{"compound": "antipolar orthorhombic Pbca ZrO2 with a cerium cation fraction of 6.25%", "system": "stress-free, one quasi-random Zr30Ce2O64 cell", "method": "PBEsol", "pseudocubic lattice parameter, shortest axis [Å]": 5.051, "middle pseudocubic lattice parameter [Å]": 5.097, "length of the longest pseudocubic cell edge [Å]": 5.264}